Relaxed structures from a DFT study of an adlayer of CuCp on Al/Cu-terminated θ-CuAl2(101)

They can include metastable forms and reference structures, such as a clean host or a free molecule. Learned potentials proposed many of the starting structures, and made any amorphous part.

A slab (Al64C15Cu35H15), relaxed in rev-vdW-DF2 with the first 40 atoms held:
129
Lattice="14.366 0 0 -5.9777 13.0633 0 0 0 25" pbc="T T F"
Al 4.841 0.175 6
Al 9.481 1.808 6
Al -0.245 3.441 6
Al 4.395 5.074 6
Al 9.035 6.707 6
Al -0.691 8.339 6
Al 3.949 9.972 6
Al 8.589 11.605 6
Cu 0.677 1.055 6.348
Cu 5.317 2.688 6.348
Cu 9.958 4.321 6.348
Cu 0.232 5.954 6.348
Cu 4.872 7.587 6.348
Cu 9.512 9.22 6.348
Cu -0.214 10.852 6.348
Cu 4.426 12.485 6.348
Al 12.49 0.901 6.696
Al 2.764 2.534 6.696
Al 7.404 4.167 6.696
Al -2.322 5.8 6.696
Al 2.318 7.433 6.696
Al 6.958 9.066 6.696
Al -2.768 10.699 6.696
Al 1.872 12.332 6.696
Al 7.045 1.556 7.896
Al 11.685 3.189 7.896
Al 1.959 4.822 7.896
Al 6.599 6.455 7.896
Al -3.127 8.088 7.896
Al 1.513 9.721 7.896
Al 6.153 11.353 7.896
Al -3.573 12.986 7.896
Cu 4.492 1.402 8.244
Cu 9.132 3.035 8.244
Cu -0.594 4.668 8.244
Cu 4.046 6.301 8.244
Cu 8.686 7.934 8.244
Cu -1.04 9.567 8.244
Cu 3.6 11.2 8.244
Cu 8.24 12.833 8.244
Al 10.04 0.645 8.601
Al 0.272 2.292 8.595
Al 4.975 3.901 8.61
Al 9.563 5.549 8.616
Al -0.124 7.186 8.581
Al 4.502 8.789 8.597
Al 9.161 10.458 8.58
Al -0.607 12.069 8.583
Al 2.711 2.479 9.749
Al -2.353 5.81 9.717
Al 6.938 9.063 9.701
Al 1.855 12.24 9.732
Al 12.495 0.855 9.787
Al 7.406 4.112 9.793
Al 2.301 7.344 9.793
Al -2.77 10.649 9.8
Cu -1.861 8.276 10.14
Cu 2.729 9.853 10.116
Cu 7.394 11.532 10.139
Cu 3.628 0.099 10.161
Cu 8.292 1.742 10.214
Cu 3.216 4.977 10.15
Cu -1.468 3.427 10.273
Al 0.711 4.861 10.33
Cu 7.808 6.691 10.276
Al 9.992 8.18 10.313
Al 5.797 1.47 10.35
Al 4.821 11.313 10.435
Al 10.358 3.152 10.54
Al 5.258 6.416 10.496
Al 0.202 9.645 10.51
Al -4.902 12.934 10.508
Al 9.967 0.527 11.597
Al 0.268 2.242 11.6
Al 4.87 3.779 11.599
Al 9.555 5.536 11.586
Al 4.365 8.771 11.652
Al 9.01 10.436 11.742
Al -0.673 11.921 11.662
Al -0.267 7.115 11.753
Cu 7.432 0.213 11.965
Cu 2.359 3.626 12.042
Cu 6.976 5.169 12.042
Cu -2.796 6.984 11.99
Cu 1.878 8.468 12.043
Cu 6.457 10.16 11.955
Cu 12.081 1.922 12.064
Cu -3.208 11.779 12.05
Al 1.888 10.922 12.329
Al 6.426 12.564 12.347
Al 2.602 1.203 12.352
Al 7.316 2.743 12.437
Al 11.96 4.604 12.366
Al 2.297 6.098 12.389
Al 6.754 7.795 12.366
Al -2.803 9.408 12.403
Cu 9.315 8.021 12.617
Cu 5.094 1.309 12.661
Cu 0.139 4.678 12.666
H 11.032 2.18 14.541
C 11.929 2.799 14.531
C 11.935 4.24 14.502
H 6.231 5.117 14.532
C 6.955 5.93 14.502
C 6.605 7.329 14.505
C 7.245 2.414 14.588
C 8.345 5.824 14.637
H 13.567 1.308 14.714
C 5.794 2.211 14.672
C 13.249 2.347 14.664
C -1.045 4.648 14.665
H 8.92 4.901 14.665
C 8.9 7.134 14.731
H 5.611 7.723 14.718
C 7.829 8.062 14.683
H 5.056 3.008 14.755
C -0.256 3.479 14.755
H 11.096 4.865 14.808
H 7.899 9.136 14.844
C 5.558 0.845 14.919
H 8.902 0.913 14.915
C 7.833 1.119 14.873
H -0.725 5.663 14.899
C 6.826 0.186 15.038
H 7.694 3.334 14.968
H 0.812 3.445 14.956
H 9.932 7.371 14.985
H 4.588 0.396 15.129
H 0.984 12.183 15.21

A slab (Al64C15Cu35H15), relaxed in rev-vdW-DF2 with the first 40 atoms held:
129
Lattice="14.366 0 0 -5.9777 13.0633 0 0 0 25" pbc="T T F"
Al 4.841 0.175 6
Al 9.481 1.808 6
Al -0.245 3.441 6
Al 4.395 5.074 6
Al 9.035 6.707 6
Al -0.691 8.339 6
Al 3.949 9.972 6
Al 8.589 11.605 6
Cu 0.677 1.055 6.348
Cu 5.317 2.688 6.348
Cu 9.958 4.321 6.348
Cu 0.232 5.954 6.348
Cu 4.872 7.587 6.348
Cu 9.512 9.22 6.348
Cu -0.214 10.852 6.348
Cu 4.426 12.485 6.348
Al 12.49 0.901 6.696
Al 2.764 2.534 6.696
Al 7.404 4.167 6.696
Al -2.322 5.8 6.696
Al 2.318 7.433 6.696
Al 6.958 9.066 6.696
Al -2.768 10.699 6.696
Al 1.872 12.332 6.696
Al 7.045 1.556 7.896
Al 11.685 3.189 7.896
Al 1.959 4.822 7.896
Al 6.599 6.455 7.896
Al -3.127 8.088 7.896
Al 1.513 9.721 7.896
Al 6.153 11.353 7.896
Al -3.573 12.986 7.896
Cu 4.492 1.402 8.244
Cu 9.132 3.035 8.244
Cu -0.594 4.668 8.244
Cu 4.046 6.301 8.244
Cu 8.686 7.934 8.244
Cu -1.04 9.567 8.244
Cu 3.6 11.2 8.244
Cu 8.24 12.833 8.244
Al 10.009 0.646 8.615
Al 0.335 2.291 8.584
Al 4.912 3.908 8.623
Al 9.602 5.552 8.578
Al -0.143 7.163 8.594
Al 4.524 8.821 8.588
Al 9.112 10.448 8.601
Al -0.569 12.067 8.588
Al 12.461 0.892 9.71
Al 7.377 4.157 9.709
Al 2.292 7.417 9.701
Al 2.748 2.457 9.814
Al -2.339 5.733 9.791
Al 6.957 9.004 9.812
Al -2.786 10.633 9.764
Al 1.868 12.269 9.775
Cu 3.658 0.075 10.141
Cu -1.416 3.367 10.139
Cu 7.865 6.63 10.136
Cu -1.916 8.243 10.127
Cu 2.752 9.891 10.131
Cu 8.261 1.781 10.255
Al 10.43 3.26 10.327
Cu 3.163 5.046 10.28
Al 5.354 6.485 10.301
Cu 7.373 11.56 10.266
Al -4.803 12.944 10.326
Al 0.177 9.703 10.44
Al 5.718 1.481 10.521
Al 0.623 4.758 10.522
Al 9.921 8.029 10.53
Al 4.817 11.291 10.544
Al 9.997 0.615 11.594
Al 4.901 3.848 11.581
Al -0.271 7.132 11.638
Al 9.136 10.352 11.607
Al -0.664 11.971 11.642
Al 0.196 2.141 11.67
Al 9.467 5.509 11.745
Al 4.368 8.727 11.679
Cu 7.442 0.277 12.043
Cu 12.038 2.056 11.983
Cu 6.937 5.271 11.968
Cu -2.759 6.867 12.047
Cu 1.811 8.531 11.952
Cu 2.338 3.533 12.074
Cu 6.547 10.082 12.079
Cu -3.139 11.717 12.065
Al 2.729 1.115 12.342
Al 1.808 10.935 12.348
Al 6.434 12.743 12.347
Al 7.292 2.9 12.372
Al 12.017 4.494 12.4
Al 2.12 6.171 12.374
Al 6.885 7.671 12.36
Al -2.72 9.338 12.355
Cu 4.674 6.296 12.613
Cu 9.831 3.075 12.668
Cu -5.383 12.776 12.665
C 7.224 2.565 14.515
H 1.344 3.607 14.534
C 2.173 4.314 14.513
C 2.027 5.749 14.499
H 5.571 10.188 14.515
C 6.427 10.862 14.492
C 6.334 12.302 14.471
H 6.429 0.463 14.568
C 7.292 1.128 14.564
C 7.773 10.504 14.65
C 8.632 0.749 14.715
H 3.949 3.001 14.712
C 8.583 3.049 14.679
C 3.533 4.005 14.659
C 3.355 6.298 14.671
H 8.163 9.49 14.706
C 7.682 12.803 14.658
C 9.432 1.924 14.792
H 6.342 3.148 14.782
C 4.269 5.222 14.752
H 1.11 6.279 14.759
C 8.554 11.692 14.75
H 3.016 12.787 14.774
H 5.439 12.859 14.75
H 13.911 0.778 14.869
H 8.852 4.085 14.883
H 3.573 7.348 14.86
H 10.499 1.962 15.006
H 5.331 5.314 14.972
H -4.75 11.732 14.983

A slab (Al64C15Cu35H15), relaxed in rev-vdW-DF2 with the first 40 atoms held:
129
Lattice="14.366 0 0 -5.9777 13.0633 0 0 0 25" pbc="T T F"
Al 4.841 0.175 6
Al 9.481 1.808 6
Al -0.245 3.441 6
Al 4.395 5.074 6
Al 9.035 6.707 6
Al -0.691 8.339 6
Al 3.949 9.972 6
Al 8.589 11.605 6
Cu 0.677 1.055 6.348
Cu 5.317 2.688 6.348
Cu 9.958 4.321 6.348
Cu 0.232 5.954 6.348
Cu 4.872 7.587 6.348
Cu 9.512 9.22 6.348
Cu -0.214 10.852 6.348
Cu 4.426 12.485 6.348
Al 12.49 0.901 6.696
Al 2.764 2.534 6.696
Al 7.404 4.167 6.696
Al -2.322 5.8 6.696
Al 2.318 7.433 6.696
Al 6.958 9.066 6.696
Al -2.768 10.699 6.696
Al 1.872 12.332 6.696
Al 7.045 1.556 7.896
Al 11.685 3.189 7.896
Al 1.959 4.822 7.896
Al 6.599 6.455 7.896
Al -3.127 8.088 7.896
Al 1.513 9.721 7.896
Al 6.153 11.353 7.896
Al -3.573 12.986 7.896
Cu 4.492 1.402 8.244
Cu 9.132 3.035 8.244
Cu -0.594 4.668 8.244
Cu 4.046 6.301 8.244
Cu 8.686 7.934 8.244
Cu -1.04 9.567 8.244
Cu 3.6 11.2 8.244
Cu 8.24 12.833 8.244
Al 10.04 0.645 8.602
Al 0.272 2.292 8.595
Al 4.974 3.901 8.609
Al 9.563 5.549 8.616
Al -0.123 7.186 8.581
Al 4.503 8.789 8.598
Al 9.16 10.458 8.581
Al -0.607 12.069 8.583
Al 2.71 2.479 9.749
Al -2.353 5.811 9.716
Al 6.938 9.062 9.703
Al 1.855 12.239 9.732
Al 12.494 0.855 9.787
Al 7.405 4.11 9.791
Al 2.302 7.344 9.794
Al -2.77 10.65 9.799
Cu -1.86 8.276 10.139
Cu 2.73 9.852 10.117
Cu 7.394 11.532 10.139
Cu 3.629 0.1 10.164
Cu 8.291 1.742 10.215
Cu 3.216 4.977 10.15
Al 5.798 1.472 10.349
Cu -1.469 3.427 10.272
Al 0.711 4.862 10.329
Cu 7.808 6.689 10.276
Al 9.992 8.18 10.314
Al 4.821 11.312 10.435
Al 10.356 3.152 10.541
Al 5.259 6.414 10.498
Al 0.204 9.643 10.51
Al -4.903 12.933 10.506
Al 9.964 0.527 11.601
Al 0.265 2.242 11.599
Al 4.867 3.777 11.6
Al 9.555 5.537 11.587
Al 4.368 8.769 11.654
Al 9.011 10.436 11.741
Al -0.672 11.915 11.661
Al -0.266 7.116 11.754
Cu 7.43 0.213 11.964
Cu 2.357 3.625 12.041
Cu 6.976 5.161 12.039
Cu -2.793 6.984 11.987
Cu 1.88 8.468 12.044
Cu 6.458 10.16 11.957
Cu 12.078 1.922 12.065
Cu -3.208 11.78 12.051
Al 1.89 10.923 12.329
Al 6.423 12.564 12.346
Al 2.592 1.203 12.355
Al 11.96 4.606 12.364
Al 2.297 6.097 12.391
Al 6.762 7.795 12.365
Al -2.797 9.41 12.401
Al 7.3 2.736 12.451
Cu 9.324 8.023 12.621
Cu 5.084 1.292 12.656
Cu 0.138 4.677 12.665
H 10.994 2.213 14.535
C 11.903 2.814 14.528
C 11.937 4.255 14.503
H 6.222 5.147 14.54
C 6.967 5.94 14.509
C 6.654 7.348 14.504
C 7.202 2.412 14.604
C 8.355 5.798 14.639
H 13.512 1.293 14.712
C 5.753 2.185 14.672
C 13.215 2.337 14.661
C -1.035 4.636 14.666
H 8.905 4.86 14.669
C 8.944 7.092 14.728
H 5.675 7.768 14.736
C 7.901 8.05 14.673
H 5.002 2.971 14.751
C -0.27 3.452 14.756
H 11.109 4.896 14.807
H 7.998 9.12 14.843
C 5.537 0.815 14.92
C 7.808 1.128 14.899
H -0.696 5.644 14.904
H 8.88 0.941 14.952
H 7.629 3.341 14.988
H 0.798 3.397 14.954
H 9.985 7.302 14.973
C 6.815 0.179 15.054
H 4.573 0.35 15.118
H 0.989 12.179 15.228

A slab (Al64C20Cu36H20), relaxed in rev-vdW-DF2 with the first 40 atoms held:
140
Lattice="14.366 0 0 -5.9777 13.0633 0 0 0 25" pbc="T T F"
Al 4.841 0.175 6
Al 9.481 1.808 6
Al -0.245 3.441 6
Al 4.395 5.074 6
Al 9.035 6.707 6
Al -0.691 8.339 6
Al 3.949 9.972 6
Al 8.589 11.605 6
Cu 0.677 1.055 6.348
Cu 5.317 2.688 6.348
Cu 9.958 4.321 6.348
Cu 0.232 5.954 6.348
Cu 4.872 7.587 6.348
Cu 9.512 9.22 6.348
Cu -0.214 10.852 6.348
Cu 4.426 12.485 6.348
Al 12.49 0.901 6.696
Al 2.764 2.534 6.696
Al 7.404 4.167 6.696
Al -2.322 5.8 6.696
Al 2.318 7.433 6.696
Al 6.958 9.066 6.696
Al -2.768 10.699 6.696
Al 1.872 12.332 6.696
Al 7.045 1.556 7.896
Al 11.685 3.189 7.896
Al 1.959 4.822 7.896
Al 6.599 6.455 7.896
Al -3.127 8.088 7.896
Al 1.513 9.721 7.896
Al 6.153 11.353 7.896
Al -3.573 12.986 7.896
Cu 4.492 1.402 8.244
Cu 9.132 3.035 8.244
Cu -0.594 4.668 8.244
Cu 4.046 6.301 8.244
Cu 8.686 7.934 8.244
Cu -1.04 9.567 8.244
Cu 3.6 11.2 8.244
Cu 8.24 12.833 8.244
Al 10.005 0.642 8.611
Al 0.327 2.288 8.581
Al 4.918 3.908 8.611
Al 9.606 5.553 8.581
Al -0.167 7.174 8.611
Al 4.521 8.82 8.581
Al 9.112 10.44 8.611
Al -0.566 12.084 8.581
Al 12.462 0.884 9.706
Al 7.376 4.149 9.706
Al 2.29 7.416 9.706
Al -2.796 10.681 9.706
Al 2.752 2.464 9.796
Al -2.334 5.729 9.792
Al 6.946 8.995 9.796
Al 1.86 12.26 9.792
Cu 3.662 0.095 10.132
Cu -1.424 3.36 10.133
Cu 7.856 6.626 10.132
Cu 2.77 9.892 10.133
Cu 8.248 1.766 10.246
Cu 3.162 5.033 10.25
Cu -1.924 8.297 10.246
Cu 7.357 11.564 10.25
Al 10.429 3.211 10.318
Al 5.344 6.478 10.315
Al 0.257 9.743 10.318
Al -4.827 13.009 10.315
Al 5.709 1.483 10.532
Al 0.623 4.749 10.53
Al 9.903 8.015 10.532
Al 4.818 11.281 10.53
Al 9.973 0.589 11.59
Al 4.892 3.854 11.586
Al -0.198 7.121 11.59
Al 9.086 10.386 11.586
Al 0.185 2.183 11.687
Al 9.463 5.449 11.692
Al 4.38 8.715 11.687
Al -0.708 11.981 11.692
Cu 7.42 0.28 12.049
Cu 12.03 2.001 11.969
Cu 6.942 5.268 11.966
Cu -2.751 6.811 12.049
Cu 1.858 8.533 11.969
Cu -3.23 11.799 11.966
Cu 2.338 3.545 12.056
Cu 6.532 10.077 12.056
Al 2.717 1.148 12.359
Al 7.288 2.9 12.365
Al 12 4.417 12.359
Al 2.191 6.163 12.365
Al 6.911 7.68 12.359
Al -2.884 9.431 12.365
Al 1.829 10.949 12.358
Al 6.385 12.694 12.365
Cu 9.828 3.033 12.67
Cu 4.732 6.298 12.661
Cu -0.344 9.565 12.67
Cu -5.44 12.83 12.661
C 7.193 2.576 14.51
H 1.349 3.652 14.547
C 2.187 4.347 14.545
C 2.064 5.783 14.504
C -2.978 9.107 14.51
H 5.543 10.183 14.547
C 6.381 10.879 14.545
C 6.258 12.314 14.504
H 6.378 0.482 14.564
C 7.248 1.138 14.568
H 10.574 7.013 14.564
C -2.923 7.669 14.567
C 8.583 0.748 14.738
C 8.554 3.047 14.684
C 3.538 4.021 14.716
H 1.152 6.328 14.746
C 3.397 6.316 14.688
C -1.588 7.28 14.738
C -1.618 9.579 14.684
C 7.732 10.552 14.716
C 7.591 12.847 14.688
H 5.346 12.86 14.746
C 9.392 1.916 14.814
H 3.939 3.011 14.778
H 6.313 3.168 14.759
C 4.292 5.227 14.802
H -1.235 6.252 14.806
C -0.779 8.448 14.814
H 8.133 9.542 14.777
H -3.859 9.699 14.759
C 8.486 11.758 14.802
H 2.957 12.784 14.806
H 13.8 0.832 14.872
H 8.832 4.082 14.877
H 3.628 7.364 14.871
H -1.341 10.614 14.876
H 10.458 1.946 15.035
H 5.353 5.306 15.033
H 0.287 8.479 15.035
H -4.819 11.838 15.033

A slab (Al64C20Cu36H20), relaxed in rev-vdW-DF2 with the first 40 atoms held:
140
Lattice="14.366 0 0 -5.9777 13.0633 0 0 0 25" pbc="T T F"
Al 4.841 0.175 6
Al 9.481 1.808 6
Al -0.245 3.441 6
Al 4.395 5.074 6
Al 9.035 6.707 6
Al -0.691 8.339 6
Al 3.949 9.972 6
Al 8.589 11.605 6
Cu 0.677 1.055 6.348
Cu 5.317 2.688 6.348
Cu 9.958 4.321 6.348
Cu 0.232 5.954 6.348
Cu 4.872 7.587 6.348
Cu 9.512 9.22 6.348
Cu -0.214 10.852 6.348
Cu 4.426 12.485 6.348
Al 12.49 0.901 6.696
Al 2.764 2.534 6.696
Al 7.404 4.167 6.696
Al -2.322 5.8 6.696
Al 2.318 7.433 6.696
Al 6.958 9.066 6.696
Al -2.768 10.699 6.696
Al 1.872 12.332 6.696
Al 7.045 1.556 7.896
Al 11.685 3.189 7.896
Al 1.959 4.822 7.896
Al 6.599 6.455 7.896
Al -3.127 8.088 7.896
Al 1.513 9.721 7.896
Al 6.153 11.353 7.896
Al -3.573 12.986 7.896
Cu 4.492 1.402 8.244
Cu 9.132 3.035 8.244
Cu -0.594 4.668 8.244
Cu 4.046 6.301 8.244
Cu 8.686 7.934 8.244
Cu -1.04 9.567 8.244
Cu 3.6 11.2 8.244
Cu 8.24 12.833 8.244
Al 10.006 0.642 8.612
Al 0.327 2.288 8.58
Al 4.92 3.908 8.612
Al 9.607 5.553 8.581
Al -0.166 7.173 8.612
Al 4.521 8.819 8.58
Al 9.114 10.439 8.612
Al -0.565 12.085 8.581
Al 12.464 0.883 9.707
Al 7.378 4.149 9.707
Al 2.292 7.415 9.707
Al -2.794 10.681 9.707
Al 2.753 2.463 9.793
Al -2.333 5.729 9.792
Al 6.947 8.995 9.793
Al 1.861 12.26 9.792
Cu 3.664 0.094 10.131
Cu -1.423 3.36 10.133
Cu 7.858 6.626 10.132
Cu 2.772 9.891 10.133
Cu 8.251 1.765 10.246
Cu 3.165 5.032 10.247
Cu -1.921 8.297 10.246
Cu 7.359 11.563 10.247
Al 10.431 3.21 10.319
Al 5.346 6.478 10.317
Al 0.259 9.742 10.318
Al -4.826 13.008 10.317
Al 5.711 1.484 10.533
Al 0.625 4.75 10.531
Al 9.905 8.016 10.534
Al 4.819 11.282 10.531
Al 9.978 0.589 11.592
Al 4.895 3.855 11.589
Al -0.195 7.12 11.592
Al 9.088 10.387 11.591
Al 0.19 2.185 11.686
Al 9.467 5.449 11.692
Al 4.383 8.717 11.689
Al -0.705 11.981 11.691
Cu 7.424 0.279 12.049
Cu 12.035 1.999 11.968
Cu 6.946 5.268 11.967
Cu -2.749 6.811 12.049
Cu 1.862 8.531 11.969
Cu -3.226 11.8 11.967
Cu 2.341 3.545 12.051
Cu 6.535 10.076 12.05
Al 2.726 1.151 12.357
Al 7.295 2.901 12.366
Al 12.006 4.417 12.357
Al 2.198 6.161 12.366
Al 6.919 7.683 12.358
Al -2.878 9.432 12.366
Al 1.834 10.948 12.357
Al 6.394 12.692 12.367
Cu 9.835 3.034 12.671
Cu 4.74 6.303 12.666
Cu -0.337 9.565 12.671
Cu -5.43 12.836 12.667
C 7.21 2.571 14.511
C 2.087 5.782 14.507
C -2.961 9.105 14.511
C 6.287 12.319 14.508
H 6.395 0.477 14.566
C 7.265 1.133 14.568
H 1.379 3.649 14.56
C 2.215 4.348 14.556
H 10.585 7.013 14.567
C -2.91 7.667 14.569
H 5.581 10.186 14.568
C 6.416 10.885 14.563
C 8.6 0.742 14.736
C 8.572 3.041 14.683
C 3.567 4.025 14.724
C 3.42 6.32 14.685
C -1.576 7.274 14.738
C -1.599 9.573 14.683
C 7.768 10.564 14.731
C 7.621 12.858 14.683
C 9.41 1.91 14.812
H 3.971 3.017 14.787
H 6.332 3.163 14.765
C 4.317 5.234 14.803
H -1.225 6.246 14.805
H 1.175 6.325 14.753
C -0.763 8.44 14.813
H 8.173 9.555 14.795
H -3.839 9.699 14.765
C 8.518 11.772 14.804
H 2.974 12.778 14.803
H 5.376 12.863 14.755
H 13.825 0.844 14.864
H 8.85 4.076 14.878
H 3.647 7.369 14.868
H -1.319 10.607 14.878
H 10.476 1.939 15.031
H 5.378 5.317 15.032
H 0.303 8.468 15.031
H -4.786 11.856 15.032

A slab (Al64C20Cu36H20), relaxed in rev-vdW-DF2 with the first 40 atoms held:
140
Lattice="14.366 0 0 -5.9777 13.0633 0 0 0 25" pbc="T T F"
Al 4.841 0.175 6
Al 9.481 1.808 6
Al -0.245 3.441 6
Al 4.395 5.074 6
Al 9.035 6.707 6
Al -0.691 8.339 6
Al 3.949 9.972 6
Al 8.589 11.605 6
Cu 0.677 1.055 6.348
Cu 5.317 2.688 6.348
Cu 9.958 4.321 6.348
Cu 0.232 5.954 6.348
Cu 4.872 7.587 6.348
Cu 9.512 9.22 6.348
Cu -0.214 10.852 6.348
Cu 4.426 12.485 6.348
Al 12.49 0.901 6.696
Al 2.764 2.534 6.696
Al 7.404 4.167 6.696
Al -2.322 5.8 6.696
Al 2.318 7.433 6.696
Al 6.958 9.066 6.696
Al -2.768 10.699 6.696
Al 1.872 12.332 6.696
Al 7.045 1.556 7.896
Al 11.685 3.189 7.896
Al 1.959 4.822 7.896
Al 6.599 6.455 7.896
Al -3.127 8.088 7.896
Al 1.513 9.721 7.896
Al 6.153 11.353 7.896
Al -3.573 12.986 7.896
Cu 4.492 1.402 8.244
Cu 9.132 3.035 8.244
Cu -0.594 4.668 8.244
Cu 4.046 6.301 8.244
Cu 8.686 7.934 8.244
Cu -1.04 9.567 8.244
Cu 3.6 11.2 8.244
Cu 8.24 12.833 8.244
Al 10.04 0.634 8.595
Al 0.319 2.287 8.592
Al 4.91 3.922 8.596
Al 9.607 5.54 8.585
Al -0.169 7.178 8.614
Al 4.521 8.832 8.586
Al 9.103 10.442 8.621
Al -0.564 12.077 8.586
Al 12.468 0.886 9.703
Al 7.382 4.107 9.733
Al 2.286 7.435 9.712
Al -2.799 10.684 9.703
Al 2.756 2.482 9.803
Al -2.33 5.733 9.784
Al 6.937 8.989 9.8
Al 1.864 12.274 9.791
Cu 3.654 0.101 10.116
Cu 8.285 1.692 10.143
Cu -1.458 3.358 10.141
Cu 7.849 6.611 10.144
Cu 2.782 9.924 10.164
Cu 3.173 5.038 10.265
Al 5.361 6.43 10.324
Cu -1.92 8.311 10.259
Al 0.262 9.771 10.318
Cu 7.345 11.57 10.262
Al -4.832 13.018 10.305
Al 5.709 1.518 10.514
Al 10.33 3.135 10.467
Al 0.615 4.762 10.546
Al 9.904 8.02 10.529
Al 4.788 11.365 10.539
Al 4.938 3.832 11.605
Al 9.502 5.437 11.636
Al -0.179 7.15 11.593
Al 9.081 10.391 11.592
Al 0.168 2.199 11.681
Al 4.38 8.685 11.689
Al -0.731 12.017 11.694
Al 9.822 0.598 11.919
Cu 7.306 0.361 12.007
Cu 11.961 1.99 11.968
Cu -2.737 6.806 12.048
Cu 1.863 8.589 11.979
Cu 6.514 10.068 12.047
Cu -3.24 11.805 11.957
Cu 2.347 3.557 12.073
Cu 7.023 5.201 12.057
Al 2.721 1.152 12.339
Al 7.489 2.846 12.294
Al 6.911 7.659 12.34
Al 11.957 4.394 12.358
Al 2.236 6.216 12.353
Al -2.878 9.44 12.365
Al 1.865 11.019 12.415
Al 6.359 12.707 12.351
Cu -5.446 12.857 12.641
Cu 4.781 6.247 12.662
Cu -0.334 9.614 12.656
Cu 2.56 12.783 13.955
H 1.348 3.683 14.514
C 2.217 4.34 14.497
C 2.153 5.782 14.479
C -2.922 9.088 14.507
H 5.62 10.188 14.536
C 6.479 10.858 14.523
C 6.395 12.293 14.474
H 10.671 6.978 14.573
C -2.839 7.651 14.56
C 7.748 12.794 14.637
H 3.925 2.933 14.703
C 3.556 3.955 14.65
C 3.512 6.255 14.664
C -1.495 7.286 14.705
C -1.566 9.586 14.664
C 7.823 10.494 14.685
H 5.501 12.862 14.728
C 4.36 5.127 14.753
H -1.123 6.265 14.763
H 1.271 6.355 14.766
C -0.706 8.469 14.776
H 8.196 9.474 14.75
H -3.808 9.658 14.784
C 8.608 11.678 14.762
H 13.976 0.768 14.857
H 3.784 7.287 14.881
H -1.308 10.625 14.867
H 5.425 5.146 14.976
H 0.362 8.515 14.982
H -4.692 11.731 14.976
H 5.941 0.094 15.589
H 7.711 2.128 15.595
C 7.018 0.002 15.712
C 7.949 1.072 15.698
C 9.261 0.526 15.848
H 10.179 1.103 15.937
H 1.339 10.852 15.92
C 1.765 11.851 15.86
C 3.156 12.169 15.951
H 3.963 11.462 16.13
